Simulation summary

| formula | space group | system | theory | density of states within about 0.2 eV of the Fermi energy [states/eV per atom] |
|---|---|---|---|---|
| IrCu<sub>5</sub>(1 0 0) | #12 | 18.8 Å film | r²SCAN | 0.523 |
| hcp Cu | P63/mmc | (0001) surface, 14.9 Å film | revPBE | 0.342 |